First-principles data

## Chevrel phase Mo6CaS8
r2SCAN+rVV10 results
density: 5.26 g/cc
energy relative to competing phases: -11 meV atom⁻¹
cohesion energy: 5.23 eV/atom
density of states at the Fermi level: 0.63 per eV per atom

## ordered Mg0.5Zn0.5Se [P-4m2]
r²SCAN results
calculated smallest valence-to-conduction band separation at the same k-point: 2.43 eV

## BiGa2Te4 [P4/nnc]
Boltzmann equation in r2SCAN+rVV10 results
Wigner coherence term as a fraction of the total lattice thermal conductivity at 300 K (r2SCAN, Boltzmann transport): 5.16 %
κL anisotropy (max/min) at 300 K from the r²SCAN phonon BTE: 1.85
300 K lattice thermal conductivity (LTC) in the lowest-κ direction from r2SCAN Boltzmann transport calculations: 1.39 W/m·K
⟨Γ/ω⟩ (phonon BTE, r2SCAN, 300 K): 1.22 %
BTE-calculated mean phonon thermal conductivity κph at 300 K using the r²SCAN functional: 1.79 W/m·K
direction-averaged lattice thermal conductivity κL for 20 nm grains at 300 K from dispersion-corrected r2SCAN: 0.670 W/m·K

## Ga3IrY3 [Cmcm], gap: HSE06, wavelength: 365, period: 100, width: 30, height: 150
r2SCAN, with independent particles results
index of refraction of the film at 365 nm: 2.23
imaginary refractive index k of the film at 365 nm: 1.80

## Cu2AlBS4 [I-4]
Boltzmann equation in r2SCAN+rVV10 results
κL anisotropy (max/min) at 300 K from the r²SCAN phonon BTE: 1.14
300 K lattice thermal conductivity (LTC) in the lowest-κ direction from r2SCAN Boltzmann transport calculations: 7.31 W/m·K
mean fractional phonon linewidth ⟨Γ/ω⟩ at T = 300 K from vdW-corrected r²SCAN: 1.8 %
BTE-calculated mean phonon thermal conductivity κph at 300 K using the r²SCAN functional: 7.67 W/m·K

## cristobalite-type BPO4 [I-4]
r²SCAN results
density: 2.79 g/cc
energy relative to competing phases: -180 meV atom⁻¹
cohesion energy: 5.94 eV/atom
experiment: density = 2.804 g/cm³ (tetragonal, X-ray density, grown by chemical transport)

## In4HgTe2Se [P2/m]
r2SCAN+rVV10 results
formation energy: -0.3 eV/atom

## hexagonal GaYO3 [P6_3cm]
perturbation theory (r2SCAN) results
ε∞ (AMSET input): 3.9

## BaLa4Cu4FeO13 [P4/m]
r2SCAN+U results
magnetic moment: 0.0 μB/atom

## boron carbide [Cm]
G₀W₀@r2SCAN results
calculated G0W0+SOC direct band gap: 4.39 eV
calculated energy of the minimum direct gap above Eg in G₀W₀ with SO coupling: 0.35 eV

## SrTe3O8 [C2/c]
HSE results
formation energy: -1.4 eV/atom

## IrNbGe [Pnma]
r²SCAN results
magnetic moment: 0.0 μB/atom